Relaxed structures from a DFT study of B on Ga's site at the As core of the 30° Shockley partial in GaAs (F-43m)

They can include metastable forms and reference structures, such as a clean host or a free molecule. Learned potentials proposed many of the starting structures, and made any amorphous part.

The defect in the dipole's cell (As288BGa287), relaxed in r2SCAN:
576
Lattice="21.4436 -19.6645 0.9696 20.3312 19.6645 -0.8532 0 0 16.0337" pbc="T T T"
As 12.5 9.393 -0.357
Ga 28.731 10.234 -0.288
As 17.17 6.072 -0.178
As 24.153 6.124 -0.151
Ga 26.46 6.94 -0.206
As 19.48 9.37 -0.162
As 26.433 9.393 -0.21
Ga 14.832 10.208 -0.231
Ga 21.798 10.195 -0.157
As 14.858 12.67 -0.204
Ga 24.117 13.475 -0.151
As 21.913 2.853 -0.069
Ga 17.231 3.603 -0.106
Ga 24.219 3.671 -0.097
Ga 19.494 6.908 -0.149
As 21.806 12.653 -0.123
Ga 17.19 13.484 -0.131
As 24.148 15.931 -0.077
B 15.151 0.397 0.046
Ga 22.021 0.402 0.045
As 17.256 15.941 -0.046
Ga 19.587 16.777 -0.02
As 13.181 -0.356 0.129
Ga 26.857 -2.859 0.237
Ga 13.036 -2.854 0.281
As 29.294 -6.937 0.402
As 31.643 -3.59 0.396
Ga 10.749 -6.28 0.466
Ga 31.625 -6.072 0.496
As 10.8 -3.862 0.469
As 8.409 -6.992 0.593
Ga 6.114 -2.901 0.716
As 6.184 -0.427 0.85
Ga 34.001 -2.81 0.861
Ga 3.936 0.443 0.963
As 41.231 -0.423 1.098
Ga 38.939 0.411 1.16
As 4.231 2.887 1.202
As 34.163 -0.368 1.279
Ga 6.591 3.689 1.265
As 6.64 6.146 1.369
Ga 34.489 3.745 1.505
As 34.526 6.188 1.534
Ga 8.985 6.929 1.557
Ga 11.333 10.244 1.619
As 11.432 2.812 1.682
As 32.19 2.992 1.674
As 13.707 6.074 1.705
Ga 29.909 6.996 1.67
As 29.893 9.437 1.692
As 9.647 -0.617 1.753
Ga 13.773 3.601 1.777
Ga 27.678 3.677 1.85
As 27.622 6.134 1.79
Ga 16.017 6.93 1.805
As 16.002 9.388 1.784
As 22.963 9.388 1.842
Ga 18.326 10.205 1.838
Ga 25.273 10.203 1.802
As 25.27 12.656 1.833
As 16.139 -0.312 1.868
As 18.439 2.86 1.919
As 25.38 2.855 1.911
Ga 20.749 3.671 1.924
As 20.678 6.121 1.863
Ga 22.991 6.936 1.852
As 18.342 12.663 1.874
Ga 20.662 13.485 1.892
As 23.208 -0.419 2.048
As 30.039 -0.411 1.955
Ga 11.836 0.409 2.049
Ga 18.498 0.415 2.016
Ga 25.511 0.402 2.01
As 20.717 15.942 1.975
Ga 23.034 16.775 1.955
As 18.733 -16.788 2.208
Ga 21.044 -15.955 2.175
As 21.036 -3.68 2.191
Ga 23.349 -2.87 2.192
Ga 16.375 -2.791 2.159
As 21.105 -13.498 2.251
Ga 16.497 -12.668 2.311
Ga 23.426 -12.681 2.261
As 16.5 -10.217 2.333
As 23.447 -10.224 2.289
Ga 18.807 -9.398 2.291
Ga 25.773 -9.412 2.333
As 25.764 -6.955 2.307
As 18.784 -6.944 2.273
Ga 14.156 -6.151 2.348
Ga 21.097 -6.133 2.256
As 14.115 -3.694 2.302
As 28.049 -3.679 2.286
Ga 30.371 -2.825 2.322
Ga 28.091 -6.135 2.379
Ga 9.577 -3.004 2.399
Ga 32.168 0.651 2.376
As 30.451 -10.26 2.485
Ga 11.877 -9.437 2.464
As 11.864 -6.992 2.493
As 32.796 -6.942 2.537
Ga 7.242 -6.195 2.611
As 7.268 -3.75 2.665
Ga 7.533 0.417 2.74
Ga 35.137 -6.154 2.758
As 35.193 -3.696 2.843
Ga 37.549 -2.891 2.937
As 2.85 -0.423 2.968
Ga 0.562 0.422 3.031
As 37.793 -0.437 3.146
Ga 35.508 0.365 3.244
As 7.806 2.831 3.259
As 35.618 2.855 3.459
Ga 10.177 3.587 3.61
As 10.169 6.07 3.594
Ga 33.379 6.99 3.559
As 12.503 9.382 3.644
Ga 31.083 3.845 3.689
As 31.05 6.26 3.678
Ga 12.508 6.899 3.687
Ga 28.737 10.223 3.717
As 28.839 2.859 3.842
As 17.192 6.125 3.83
Ga 26.463 6.946 3.799
As 19.492 9.393 3.845
As 26.432 9.398 3.796
Ga 14.83 10.211 3.776
As 14.85 12.676 3.805
As 14.929 2.859 3.857
As 21.912 2.853 3.937
Ga 17.256 3.673 3.901
Ga 24.216 3.668 3.91
As 24.157 6.122 3.854
Ga 19.514 6.938 3.861
Ga 21.81 10.21 3.851
As 21.821 12.667 3.884
Ga 17.182 13.485 3.881
Ga 24.135 13.488 3.855
As 24.19 15.948 3.927
As 19.706 -0.41 4.028
Ga 15.051 0.417 4.005
Ga 22.017 0.402 4.025
Ga 28.908 0.377 3.98
As 17.238 15.942 3.973
Ga 19.567 16.775 3.993
As 26.619 -0.423 4.058
As 22.189 -16.78 4.172
Ga 17.579 -15.963 4.23
Ga 24.519 -15.95 4.183
As 24.523 -3.69 4.221
As 17.547 -3.641 4.177
Ga 19.859 -2.857 4.177
As 12.737 -0.431 4.193
As 17.639 -13.503 4.298
As 24.585 -13.495 4.268
Ga 19.948 -12.678 4.264
Ga 26.918 -12.683 4.332
As 19.961 -10.219 4.292
Ga 15.348 -9.407 4.348
Ga 22.279 -9.405 4.29
As 15.324 -6.956 4.337
As 22.26 -6.951 4.271
Ga 17.616 -6.105 4.261
Ga 24.582 -6.142 4.296
Ga 12.942 -2.879 4.297
Ga 26.843 -2.867 4.254
As 13.049 -10.238 4.435
As 26.95 -10.221 4.352
As 29.297 -6.934 4.41
As 31.659 -3.588 4.401
Ga 29.285 -9.407 4.461
Ga 10.673 -6.14 4.485
Ga 31.631 -6.072 4.502
As 10.641 -3.661 4.497
As 8.386 -6.992 4.601
Ga 6.18 -2.898 4.716
As 6.434 -0.435 4.808
Ga 34.041 -2.848 4.854
Ga 4.103 0.418 4.933
Ga 32.252 0.646 4.862
As 41.162 -0.424 5.124
Ga 38.872 0.415 5.2
As 4.254 2.875 5.201
As 34.379 -0.433 5.274
Ga 6.602 3.678 5.26
As 6.651 6.139 5.365
Ga 34.511 3.751 5.484
As 34.534 6.193 5.542
As 32.227 2.973 5.637
Ga 8.991 6.93 5.559
Ga 11.335 10.242 5.621
As 11.387 2.787 5.716
As 13.682 6.109 5.739
Ga 29.901 7.002 5.709
As 29.889 9.44 5.712
Ga 13.724 3.649 5.826
Ga 27.667 3.679 5.828
As 27.615 6.135 5.798
Ga 16.013 6.935 5.818
As 16 9.393 5.792
Ga 18.328 10.207 5.846
Ga 25.27 10.196 5.813
As 25.259 12.646 5.848
As 30.236 -0.355 5.95
As 18.437 2.858 5.921
As 25.37 2.853 5.92
Ga 20.747 3.672 5.93
As 20.682 6.124 5.871
Ga 22.994 6.934 5.858
As 22.961 9.386 5.85
As 18.346 12.664 5.879
Ga 20.666 13.487 5.896
Ga 23.039 16.782 5.948
As 16.285 -0.41 6.02
Ga 18.578 0.408 6.034
Ga 25.459 0.399 6.042
As 20.723 15.944 5.973
As 23.161 -0.42 6.064
As 18.719 -16.785 6.22
Ga 21.034 -15.951 6.186
As 21.022 -3.677 6.198
Ga 16.405 -2.858 6.197
Ga 23.335 -2.868 6.201
As 21.1 -13.493 6.262
Ga 16.503 -12.663 6.317
Ga 23.421 -12.672 6.271
As 16.501 -10.212 6.345
As 23.447 -10.215 6.299
Ga 18.804 -9.385 6.296
Ga 25.775 -9.404 6.344
As 18.772 -6.928 6.276
As 25.771 -6.945 6.317
Ga 14.158 -6.158 6.343
Ga 21.088 -6.129 6.266
As 14.118 -3.706 6.281
As 28.07 -3.659 6.291
Ga 30.399 -2.789 6.32
Ga 11.628 0.387 6.268
Ga 11.875 -9.445 6.439
As 11.864 -7.004 6.434
Ga 28.102 -6.121 6.386
As 30.453 -10.26 6.49
As 32.794 -6.943 6.545
Ga 7.229 -6.214 6.631
Ga 9.525 -3.008 6.621
As 7.228 -3.774 6.712
Ga 35.133 -6.152 6.777
As 35.178 -3.692 6.879
As 2.88 -0.415 6.91
Ga 7.355 0.435 6.944
Ga 37.53 -2.879 6.958
Ga 0.588 0.423 6.989
As 37.711 -0.419 7.2
As 9.52 -0.615 7.252
Ga 35.414 0.442 7.333
As 7.761 2.854 7.288
As 35.602 2.901 7.48
Ga 10.149 3.604 7.632
As 10.157 6.082 7.608
Ga 33.37 6.992 7.566
Ga 31.083 3.723 7.675
As 31.068 6.177 7.676
Ga 12.492 6.931 7.713
As 12.499 9.402 7.66
Ga 28.723 10.221 7.729
As 28.809 2.88 7.839
As 17.198 6.133 7.838
Ga 26.456 6.933 7.811
As 26.426 9.385 7.807
Ga 14.833 10.213 7.786
As 14.859 12.674 7.813
Ga 28.984 0.435 7.912
As 14.95 2.852 7.861
As 21.908 2.851 7.948
Ga 17.262 3.683 7.904
Ga 24.213 3.668 7.92
As 24.15 6.121 7.866
Ga 19.518 6.942 7.868
As 19.49 9.395 7.855
Ga 21.807 10.207 7.86
As 21.808 12.662 7.894
Ga 17.191 13.487 7.886
Ga 24.117 13.478 7.865
As 24.141 15.932 7.94
As 26.677 -0.41 8.034
As 17.256 15.943 7.971
Ga 19.588 16.779 7.997
As 19.704 -0.411 8.083
Ga 15.211 0.414 8.067
Ga 22.008 0.399 8.063
As 22.196 -16.78 8.171
Ga 17.58 -15.956 8.246
Ga 24.524 -15.952 8.181
As 17.548 -3.67 8.225
As 24.526 -3.679 8.226
Ga 19.854 -2.86 8.194
As 12.968 -0.458 8.156
As 17.638 -13.497 8.309
As 24.589 -13.497 8.267
Ga 19.945 -12.668 8.274
Ga 26.924 -12.693 8.334
As 19.959 -10.207 8.301
Ga 22.278 -9.399 8.299
As 15.308 -6.956 8.349
As 22.26 -6.943 8.279
Ga 17.611 -6.124 8.288
Ga 24.583 -6.134 8.302
Ga 12.986 -2.919 8.3
Ga 26.849 -2.858 8.254
As 13.027 -10.222 8.444
As 26.952 -10.229 8.358
Ga 15.334 -9.408 8.358
As 29.295 -6.938 8.419
As 31.644 -3.593 8.413
Ga 29.286 -9.412 8.469
Ga 10.729 -6.308 8.483
Ga 31.627 -6.077 8.513
As 10.757 -3.899 8.488
As 8.392 -7.009 8.61
Ga 6.103 -2.9 8.734
Ga 34.001 -2.812 8.878
As 6.145 -0.426 8.874
Ga 3.907 0.444 8.982
As 41.232 -0.422 9.115
Ga 38.94 0.412 9.176
As 4.223 2.887 9.22
As 34.164 -0.369 9.295
Ga 6.584 3.688 9.284
As 6.639 6.145 9.387
Ga 34.489 3.746 9.521
As 34.526 6.189 9.551
Ga 8.985 6.928 9.577
Ga 11.335 10.24 9.643
As 11.429 2.808 9.7
As 32.19 2.992 9.691
As 13.694 6.125 9.745
Ga 29.906 6.992 9.688
As 29.89 9.432 9.709
As 9.586 -0.623 9.778
Ga 13.745 3.67 9.824
As 27.62 6.131 9.807
Ga 16.021 6.944 9.828
As 16.003 9.399 9.805
Ga 25.271 10.2 9.82
As 18.43 2.857 9.932
As 25.376 2.853 9.928
Ga 20.741 3.671 9.94
Ga 27.675 3.673 9.867
As 20.679 6.123 9.881
Ga 22.992 6.935 9.871
As 22.962 9.388 9.86
Ga 18.329 10.213 9.857
As 18.343 12.669 9.893
As 25.264 12.652 9.851
Ga 20.663 13.488 9.911
As 30.037 -0.412 9.969
Ga 25.496 0.4 10.031
As 20.716 15.944 9.994
Ga 23.032 16.776 9.975
As 23.187 -0.417 10.078
Ga 11.768 0.396 10.09
Ga 18.56 0.408 10.095
As 18.732 -16.788 10.224
Ga 21.043 -15.953 10.19
As 21.026 -3.675 10.213
Ga 16.403 -2.854 10.238
Ga 23.341 -2.866 10.212
As 16.261 -0.405 10.167
As 21.104 -13.495 10.265
Ga 16.497 -12.666 10.328
Ga 23.425 -12.679 10.277
As 23.446 -10.222 10.304
Ga 18.803 -9.385 10.312
Ga 25.772 -9.411 10.349
As 25.763 -6.954 10.322
As 18.773 -6.926 10.301
Ga 21.09 -6.127 10.277
As 14.115 -3.703 10.319
As 28.046 -3.679 10.3
Ga 30.37 -2.826 10.337
As 16.499 -10.214 10.351
Ga 14.152 -6.156 10.366
Ga 28.09 -6.135 10.395
Ga 9.558 -3.012 10.419
Ga 32.167 0.65 10.39
As 30.452 -10.261 10.504
Ga 11.875 -9.444 10.481
As 11.86 -7.001 10.508
As 32.797 -6.945 10.557
Ga 7.235 -6.202 10.629
As 7.254 -3.758 10.683
Ga 35.138 -6.155 10.777
Ga 7.5 0.414 10.76
As 35.193 -3.696 10.861
Ga 37.55 -2.892 10.955
As 2.844 -0.423 10.995
Ga 0.557 0.422 11.053
As 37.794 -0.437 11.163
Ga 35.509 0.364 11.261
As 7.801 2.827 11.276
As 35.618 2.854 11.476
Ga 10.175 3.584 11.627
As 10.167 6.066 11.617
Ga 33.379 6.989 11.576
Ga 31.083 3.844 11.705
As 31.05 6.26 11.696
Ga 12.505 6.897 11.739
As 12.502 9.381 11.679
Ga 28.736 10.221 11.734
As 17.19 6.122 11.848
Ga 26.462 6.945 11.817
As 26.431 9.397 11.814
Ga 14.829 10.21 11.8
As 14.849 12.675 11.826
As 14.93 2.847 11.873
As 28.839 2.858 11.858
Ga 17.252 3.67 11.918
Ga 24.215 3.667 11.927
As 24.156 6.122 11.873
Ga 19.512 6.936 11.877
As 19.491 9.391 11.863
Ga 21.809 10.209 11.868
As 21.821 12.667 11.902
Ga 17.181 13.484 11.901
Ga 24.135 13.487 11.874
As 24.191 15.947 11.946
Ga 28.908 0.376 11.994
As 21.91 2.852 11.954
As 17.238 15.941 11.992
Ga 19.567 16.775 12.013
As 19.704 -0.408 12.12
As 26.619 -0.424 12.073
Ga 22.017 0.402 12.078
As 22.187 -16.779 12.188
Ga 17.579 -15.963 12.247
Ga 24.515 -15.95 12.201
As 24.523 -3.69 12.237
Ga 19.86 -2.857 12.209
As 12.734 -0.438 12.211
Ga 15.052 0.413 12.181
As 17.639 -13.503 12.314
As 24.584 -13.494 12.285
Ga 19.947 -12.677 12.279
Ga 26.916 -12.683 12.349
As 19.961 -10.219 12.307
Ga 22.278 -9.405 12.306
As 22.26 -6.951 12.287
Ga 17.614 -6.104 12.312
Ga 24.581 -6.143 12.312
As 17.548 -3.639 12.266
Ga 12.941 -2.885 12.311
Ga 26.843 -2.868 12.27
As 26.949 -10.221 12.368
Ga 15.348 -9.407 12.367
As 15.323 -6.957 12.357
As 29.297 -6.934 12.426
As 31.659 -3.588 12.417
As 13.049 -10.239 12.453
Ga 29.285 -9.407 12.479
Ga 10.672 -6.143 12.499
Ga 31.631 -6.072 12.519
As 10.64 -3.665 12.509
As 8.385 -6.994 12.618
Ga 6.181 -2.9 12.738
As 6.437 -0.437 12.838
Ga 34.041 -2.848 12.871
Ga 32.253 0.645 12.877
Ga 4.107 0.417 12.957
As 41.162 -0.424 13.147
Ga 38.872 0.414 13.22
As 4.254 2.875 13.218
As 34.379 -0.434 13.291
Ga 6.602 3.678 13.276
As 6.648 6.139 13.383
Ga 34.511 3.75 13.5
As 34.534 6.192 13.56
Ga 8.989 6.929 13.578
Ga 11.333 10.247 13.646
As 11.396 2.781 13.733
As 32.228 2.972 13.654
Ga 29.903 7.004 13.726
As 29.89 9.442 13.73
Ga 27.669 3.681 13.845
As 13.694 6.052 13.78
As 27.617 6.137 13.815
Ga 16.007 6.916 13.842
As 15.998 9.378 13.813
Ga 25.271 10.198 13.831
As 18.437 2.857 13.938
As 25.373 2.854 13.937
Ga 13.754 3.566 13.884
Ga 20.748 3.668 13.948
As 20.678 6.119 13.888
Ga 22.992 6.933 13.877
As 22.961 9.385 13.868
Ga 18.324 10.198 13.865
As 25.264 12.649 13.866
As 18.345 12.657 13.898
Ga 20.665 13.483 13.914
As 30.238 -0.355 13.964
As 20.724 15.941 13.991
Ga 23.042 16.78 13.968
As 23.182 -0.423 14.092
Ga 18.51 0.414 14.114
Ga 25.474 0.4 14.063
As 18.718 -16.786 14.237
Ga 21.034 -15.953 14.204
As 21.032 -3.682 14.221
Ga 23.344 -2.872 14.222
As 21.1 -13.496 14.277
Ga 16.503 -12.665 14.334
Ga 23.42 -12.674 14.288
As 23.448 -10.217 14.314
Ga 18.808 -9.396 14.317
As 18.781 -6.942 14.304
As 25.773 -6.946 14.331
Ga 21.094 -6.134 14.287
As 14.116 -3.707 14.298
As 28.072 -3.66 14.306
Ga 16.378 -2.805 14.271
Ga 30.4 -2.788 14.336
As 16.157 -0.326 14.319
Ga 11.704 0.399 14.305
As 16.502 -10.214 14.363
Ga 25.775 -9.405 14.36
As 11.866 -7.001 14.45
Ga 14.159 -6.159 14.362
Ga 28.103 -6.122 14.402
As 30.452 -10.26 14.509
Ga 11.876 -9.443 14.457
As 32.792 -6.94 14.565
Ga 7.236 -6.209 14.649
Ga 9.543 -3.002 14.638
As 7.243 -3.768 14.73
Ga 35.132 -6.152 14.796
As 35.177 -3.692 14.896
As 2.888 -0.417 14.933
Ga 37.529 -2.88 14.975
Ga 0.594 0.421 15.01
Ga 7.406 0.436 14.957
As 37.71 -0.42 15.219
As 9.589 -0.609 15.272
As 7.771 2.858 15.302
Ga 35.413 0.441 15.35
As 35.601 2.9 15.497
Ga 10.159 3.606 15.646
As 10.16 6.083 15.624
Ga 33.371 6.993 15.583
Ga 31.085 3.725 15.691
As 31.069 6.179 15.693
Ga 12.5 6.917 15.729
Ga 28.995 0.437 15.929
As 14.977 2.564 15.91
As 28.812 2.882 15.856
As 19.72 -0.413 16.099
As 26.692 -0.411 16.05
As 22.198 -16.782 16.188
Ga 24.527 -15.954 16.199
As 17.556 -3.679 16.242
As 24.536 -3.683 16.243
Ga 19.86 -2.863 16.211
Ga 17.58 -15.959 16.263
As 17.638 -13.5 16.326
As 24.588 -13.498 16.285
Ga 19.948 -12.677 16.291
As 19.965 -10.219 16.317
Ga 22.282 -9.405 16.316
As 22.268 -6.95 16.296
Ga 17.614 -6.133 16.307
Ga 24.589 -6.138 16.319
Ga 26.922 -12.693 16.351
As 26.951 -10.229 16.375
Ga 15.336 -9.41 16.376
As 15.31 -6.957 16.367
As 13.028 -10.22 16.462
Ga 29.284 -9.411 16.485
